- HfCl4 adsorbed on AlN(10-10) with one NH2 on each top Al and one H on each top N, coverage 1.08 per nm², intact: r2SCAN+rVV10 deformation energy of the substrate 1.20 eV, ΔE_def of the adsorbate 1.13 eV, interaction energy (E_int) of the distorted fragments, adsorbate and surface -4.58 eV, non-local van der Waals contribution to the adsorption energy -0.51 eV, ΔZPE_ads 0.02 eV, maximum adsorbate vibrational wavenumber (harmonic approximation) 350 cm-1
- GeBr4 adsorbed on the α-cristobalite SiO2 (101) surface (4.9 single silanols nm⁻²), coverage 0.61 per nm², intact: r2SCAN+rVV10 deformation energy of the substrate 0.12 eV, ΔE_def of the adsorbate 0.02 eV, interaction energy (E_int) of the distorted fragments, adsorbate and surface -0.66 eV, non-local van der Waals contribution to the adsorption energy -0.34 eV, ΔZPE_ads 0.01 eV, maximum adsorbate vibrational wavenumber (harmonic approximation) 333 cm-1
- acetylacetone (enol) adsorbed on Co(0001), with a full layer of H in fcc hollows, coverage 1.19 per nm², intact: r2SCAN+rVV10 deformation energy of the substrate 0.00 eV, ΔE_def of the adsorbate 0.00 eV, interaction energy (E_int) of the distorted fragments, adsorbate and surface -0.60 eV, non-local van der Waals contribution to the adsorption energy -0.45 eV
- H2S adsorbed at the bare (101) facet of anatase-phase TiO2, coverage 0.86 per nm², intact: r2SCAN+rVV10 deformation energy of the substrate 0.13 eV, ΔE_def of the adsorbate 0.00 eV, interaction energy (E_int) of the distorted fragments, adsorbate and surface -0.88 eV, non-local van der Waals contribution to the adsorption energy -0.17 eV, ΔZPE_ads 0.08 eV, maximum adsorbate vibrational wavenumber (harmonic approximation) 2617 cm-1